Computed values

Crystal; Method; Remark; Result
P63/mmc V2AlC(0001) on P63/mmc Ta4AlC3(0001); r²SCAN+rVV10; -; "work of separation 5.50 J/m2; minimum interfacial distance 2.59 angstrom; contact potential difference Φ(V₂AlC) − Φ(Ta₄AlC₃) 0.19 eV"
P63/mmc C(0001) on Cmcm CrB(010); r²SCAN+rVV10; -; "work of separation 1.16 J/m2; minimum interfacial distance 2.21 angstrom; contact potential difference Φ(C) − Φ(CrB) -0.15 eV"
crystalline Mo₃Re on an a-HfSiO₄ substrate, interfacial oxygen 2 nm⁻²; r²SCAN; "a learned potential made the glass; this method failed its lab check"; effective work function 4.347 eV
In0.625Al0.375As0.6875Sb0.3125/In0.875Ga0.125As0.875Sb0.125 on AlSb(001); HSE06 with spin–orbit coupling; -; "conduction-band edge of In₀.₈₇₅Ga₀.₁₂₅As₀.₈₇₅Sb₀.₁₂₅ above that of In₀.₆₂₅Al₀.₃₇₅As₀.₆₈₇₅Sb₀.₃₁₂₅ -0.563 eV; valence-band edge of In₀.₆₂₅Al₀.₃₇₅As₀.₆₈₇₅Sb₀.₃₁₂₅ above that of In₀.₈₇₅Ga₀.₁₂₅As₀.₈₇₅Sb₀.₁₂₅ -0.017 eV; computed Eg(In₀.₆₂₅Al₀.₃₇₅As₀.₆₈₇₅Sb₀.₃₁₂₅) 0.647 eV; computed Eg(In₀.₈₇₅Ga₀.₁₂₅As₀.₈₇₅Sb₀.₁₂₅) 0.066 eV"